Calculated properties

| Crystal | System | Functional | Remark | Result |
|---|---|---|---|---|
| W(CO)6 on GaN(0001) with the top Ga atoms 75% OH- and 25% H2O-covered | coverage 0.95 per nm², intact | rev-vdW-DF2//r2SCAN+rVV10 | not checked against measurements; the slab has an unscreened polarization field; the surface is metastable, as it has a lower form | adsorption energy (negative if bound) -0.31 eV |
| Al(C2H5)3 adsorbed on Al-terminated Al3Ta(110) precovered with 17.9 Ta per nm² | 1.4 nm² cell | optB88-vdW//rev-vdW-DF2 | the same calculation in rev-vdW-DF2 missed its lab check on clean surfaces; an adsorbed state may be short-lived; it may split as it lands | adsorption energy (negative if bound) -3.23 eV |
| H2O2 on fluorinated anatase TiO2(101) (5.2 terminal and 5.2 bridging F per nm²) | coverage 0.86 per nm², intact | RPBE-D3//r2SCAN+rVV10 | not checked against measurements | adsorption energy (negative if bound) -0.15 eV |
| SiH3Cl adsorbed on Si-terminated tetragonal MoSi2(112) precovered with 6.5 Br per nm² | 1.24 nm² cell | r2SCAN+rVV10//rev-vdW-DF2 | the same calculation in rev-vdW-DF2 missed its lab check on clean surfaces; the surface itself rearranges; the layer has a lower arrangement that the search missed | adsorption energy (negative if bound) -0.39 eV; change in adsorption energy from the clean surface (positive if weaker) -0.04 eV |
| RuCp2 adsorbed on Al-terminated RuAl(100) precovered with 3.1 CH3CH(CH2)CH3 per nm² | 1.61 nm² cell | rev-vdW-DF2 | this method missed its lab check on clean surfaces | adsorption energy (negative if bound) -0.63 eV; change in adsorption energy from the clean surface (positive if weaker) -0.09 eV |
| atomic Cl adsorbed on Si-terminated tetragonal WSi2(112) precovered with 7.2 N per nm² | 1.24 nm² cell | r2SCAN+rVV10//rev-vdW-DF2 | the same calculation in rev-vdW-DF2 missed its lab check on clean surfaces; the surface itself rearranges | adsorption energy (negative if bound) -3.95 eV; change in adsorption energy from the clean surface (positive if weaker) -0.02 eV |
| Rh(acac)(CO)2 on Rh(211) pre-covered with 11.2 H atoms per nm² | 1.78 nm² cell, acac: acetylacetonate | rev-vdW-DF2 | this method missed its lab check on clean surfaces | adsorption energy (negative if bound) -3.01 eV |
| SiH2Cl2 adsorbed on Co/Si-terminated CoSi(100) precovered with 1.3 iPr-amd per nm² | 1.56 nm² cell, iPr-amd: N,N'-diisopropylacetamidinate | rev-vdW-DF2 | this method missed its lab check on clean surfaces; it may split as it lands | adsorption energy (negative if bound) -1.78 eV |
| PH3 on the (111) face of fluorinated bixbyite Y2O3 with 9.3 F/nm² | coverage 0.52 per nm², intact | rev-vdW-DF2//r2SCAN+rVV10 | not checked against measurements; one of several forms of this termination | adsorption energy (negative if bound) -0.44 eV |
| WF6 adsorbed on bare GaP(110) | coverage 0.80 per nm², intact | ωB97M-V//r2SCAN+rVV10 | the same calculation in r2SCAN+rVV10 missed its lab check | adsorption energy (negative if bound) -0.74 eV |
| Al(CH3)3 adsorbed on Al/Rh-terminated RhAl(110) precovered with 3.0 CH2CHCH2 per nm² | 1.01 nm² cell | r2SCAN+rVV10//rev-vdW-DF2 | the same calculation in rev-vdW-DF2 missed its lab check on clean surfaces | adsorption energy (negative if bound) -1.45 eV; change in adsorption energy from the clean surface (positive if weaker) 0.22 eV |
| NO adsorbed on a β-Si3N4(0001) surface terminated with 6.0 OH nm⁻² and 6.0 NH nm⁻² | coverage 0.67 per nm², intact | RPBE-D3//r2SCAN+rVV10 | not checked against measurements; the surface is metastable, as it has a lower form | adsorption energy (negative if bound) -0.17 eV |
| TaBr5 adsorbed on the N(CH3)2-precovered Si-terminated TaSi2(10-12) surface (3.9 N(CH3)2/nm²) | 1.53 nm² cell | optB88-vdW//rev-vdW-DF2 | the same calculation in rev-vdW-DF2 missed its lab check on clean surfaces; it may split as it lands | adsorption energy (negative if bound) -0.94 eV |
| Ni(acac)2 adsorbed on Al/Ni-terminated NiAl(110) precovered with 1.8 CH3CH(CH2)CH3 per nm² | 1.64 nm² cell, acac: acetylacetonate | rev-vdW-DF2 | this method missed its lab check on clean surfaces | adsorption energy (negative if bound) -1.94 eV; change in adsorption energy from the clean surface (positive if weaker) -0.17 eV |
| SiMe3(NMe2) adsorbed on InP(100)-(2×2), ending in P dimers with one H each | coverage 0.72 per nm², intact | ωB97M-V//r2SCAN+rVV10 | not checked against measurements | adsorption energy (negative if bound) -0.74 eV |
| Co(tmeda)Cl2 adsorbed on Si-terminated CoSi2(111) precovered with 6.1 I per nm² | 1.49 nm² cell, tmeda: tetramethylethylenediamine | r2SCAN+rVV10//rev-vdW-DF2 | the same calculation in rev-vdW-DF2 missed its lab check on clean surfaces; an adsorbed state may be short-lived | adsorption energy (negative if bound) -0.08 eV |